We ran collision-limit rate theory on PW6B95-D3(BJ)//ωB97X-D3(BJ) on gas-phase ligand exchange between ZrCl$_{4}$ and AlH(CH$_{3}$)$_{2}$ to form ZrHCl$_{3}$ and Al(CH$_{3}$)$_{2}$Cl (remark: not checked against measurements; no saddle was found, and the real rate may be far lower) and found that its upper-bound log₁₀[k$_{∞}$(100 °C)/(cm³ molec⁻¹ s⁻¹)] is -12.8, its upper-bound log₁₀[k$_{∞}$(200 °C)/(cm³ molec⁻¹ s⁻¹)] is -11.9, its upper-bound log₁₀[k$_{∞}$(300 °C)/(cm³ molec⁻¹ s⁻¹)] is -11.3 and its upper-bound log₁₀[k$_{∞}$(400 °C)/(cm³ molec⁻¹ s⁻¹)] is -10.8.